First-principles data

Q: What does HSE06 hybrid DFT give for the (101) surface of MgGa2Te4 [I-42m] (10.7 Å film)?
A: The ionization energy is 5.90 eV.

Q: What does HSE12s give for MgZrNi2Bi2 (1 1 0) [I-42d] (10.9 Å thick film)?
A: The ionization energy is 3.98 eV.

Q: What does HSE06+D3 give for a 2D slab of HfNAt [Pmmn] (2-layer-thick film)?
A: The ionization energy is 5.53 eV.

Q: What does N12-SX give for the (001) surface of RbReO4 [I41/a] (13.0 Å film)?
A: The ionization energy is 8.71 eV.